Ti3ON (No. 161) / r2SCAN+rVV10 / mass density: 5.22 g/cm^3 / energy above the convex hull of competing phases: 48 meV atom⁻¹ / atomization energy per atom: 6.48 eV per atom / density of states at the Fermi level: 0.57 per eV per atom
ordered Hf0.5Zr0.5Tc (No. 225) / r2SCAN / mass density: 11.14 g/cm^3 / energy above the convex hull of competing phases: 0 meV atom⁻¹ / density of states at the Fermi level: 0.80 per eV per atom
Ca2Nb2O7 (calcium pyroniobate) (No. 2) / r2SCAN / mass density: 3.86 g/cm^3 / energy above the convex hull of competing phases: 62 meV atom⁻¹ / atomization energy per atom: 6.49 eV per atom; vs observed: Ca2Nb2O7 (P21): density = 4.39 g/cm³
Y5SbSe4 (No. 71) / r2SCAN / mass density: 5.83 g/cm^3 / energy above the convex hull of competing phases: 12 meV atom⁻¹ / atomization energy per atom: 5.21 eV per atom / density of states at the Fermi level: 0.48 per eV per atom
BaPd2P2 (No. 139) / r2SCAN / mass density: 7.21 g/cm^3 / energy above the convex hull of competing phases: 81 meV atom⁻¹ / atomization energy per atom: 4.22 eV per atom / density of states at the Fermi level: 0.38 per eV per atom
zinc-blende boron monophosphide / r2SCAN / mass density: 2.97 g/cm^3 / energy above the convex hull of competing phases: -294 meV atom⁻¹ / atomization energy per atom: 5.27 eV per atom; vs observed: density = 2.97 g/cm³ (sphalerite, theoretical (X-ray) density), cohesive energy = 984 kJ/mol (heats of formation)
KRh2P2 (No. 139) / r2SCAN / mass density: 5.09 g/cm^3 / energy above the convex hull of competing phases: -99 meV atom⁻¹ / atomization energy per atom: 4.55 eV per atom / density of states at the Fermi level: 0.27 per eV per atom
Pd5InSe2 (I4/mmm) / r2SCAN+rVV10 / mass density: 9.23 g/cm^3 / energy above the convex hull of competing phases: 22 meV atom⁻¹ / atomization energy per atom: 4.21 eV per atom / density of states at the Fermi level: 0.45 per eV per atom
CuAu-type In0.5Ga0.5As / r2SCAN+rVV10 / mass density: 5.50 g/cm^3 / energy above the convex hull of competing phases: 23 meV atom⁻¹ / atomization energy per atom: 3.33 eV per atom
InGeTe3 (R-3) / r2SCAN+rVV10 / mass density: 5.93 g/cm^3 / energy above the convex hull of competing phases: -25 meV atom⁻¹ / atomization energy per atom: 3.09 eV per atom
AgGe3Te4 (No. 6) / r2SCAN+rVV10 / mass density: 6.75 g/cm^3 / energy above the convex hull of competing phases: 27 meV atom⁻¹ / atomization energy per atom: 3.21 eV per atom / density of states at the Fermi level: 0.34 per eV per atom
Te2O5 (tellurium pentoxide) (No. 4) / r2SCAN+rVV10 / mass density: 5.78 g/cm^3 / energy above the convex hull of competing phases: -1 meV atom⁻¹ / atomization energy per atom: 3.81 eV per atom; vs observed: density = 5.69 g/cm³
Ag2In2Te3Se (No. 5) / r2SCAN / mass density: 5.79 g/cm^3 / energy above the convex hull of competing phases: 6 meV atom⁻¹ / atomization energy per atom: 2.89 eV per atom
Fe5Al8 (No. 217) / r2SCAN / mass density: 4.81 g/cm^3 / energy above the convex hull of competing phases: 44 meV atom⁻¹ / atomization energy per atom: 4.21 eV per atom / density of states at the Fermi level: 0.39 per eV per atom
CaGaSn (No. 194) / rev-vdW-DF2 / mass density: 4.97 g/cm^3 / energy above the convex hull of competing phases: -12 meV atom⁻¹ / density of states at the Fermi level: 0.12 per eV per atom
NaTl-type LiCd (Fd-3m) / r2SCAN / mass density: 5.34 g/cm^3 / energy above the convex hull of competing phases: -16 meV atom⁻¹ / atomization energy per atom: 1.59 eV per atom / density of states at the Fermi level: 0.31 per eV per atom